Simulation summary

amorphous In-Zn-O with In:Zn = 5:1, O atom (bonded to 4 In; 3.80 Å from the defect) at an O vacancy with one H 4.1 Å away (charge +1; as H on metal; the missing O was bonded to 4 In; the metals nearest to the vacant site are In at 2.2 Å, In at 2.3 Å, In at 2.5 Å, In at 2.7 Å and Zn at 2.9 Å) by LAK on r²SCAN geometries (remark: such values missed their lab check; a learned potential made the glass) → ¹⁷O quadrupolar coupling constant C_Q -2.06 MHz
Si(100)-(2×1) surface with all dimers doubly occupied by Cl (one per dimer atom), one impact of a neutral 25 eV Xe atom, impinging along the normal, aimed 0.1 Å from the highest Si, with the line 0.75 Å from an Cl atom 1.9 Å over the top and 0.10 Å from an Si atom in the top level, surface at 0 K, depths below the host's highest atom (above it negative) by r²SCAN molecular dynamics (remark: one trajectory, not a mean) → E_k(projectile) at t = 63.2 fs 8.70 eV, E_k(projectile) at t = 81.3 fs 7.55 eV, E_k(projectile) at t = 201.2 fs 0.07 eV, E_k(projectile) at t = 363.2 fs 2.19 eV, E_k(projectile) at t = 459.2 fs 2.82 eV, E_k(projectile) at t = 579.2 fs 2.85 eV
rhombohedral LAO, Al-site Sb, lowest-energy configuration for each charge state by HSE (remark: rough, as the host's stress is far from linear; not checked against measurements) → pressure coefficient of ε(+2/0) − E_V 36 meV/GPa, d[E_C − ε(+2/0)]/dP -45 meV/GPa
monoclinic HfO2 (P21/c), N on O's site next to Y on Hf's site, charge -1, spin 1/2, on the O site with 4 Hf at a mean 2.20 Å, about C1 symmetry, nucleus: Hf with 6 O at 2.06 to 2.24 Å and 1 N at 2.22 Å, 2.22 Å from the atom with the most spin by HSE (remark: this charge is never the stable one; the isotropic part lacks core polarization) → ¹⁷⁷Hf principal hyperfine coupling constant (smallest in magnitude) -17.2 MHz, principal component of A(¹⁷⁷Hf) with the second-largest magnitude -18.0 MHz, ¹⁷⁷Hf HFC principal value A_ii (greatest in magnitude) -20.4 MHz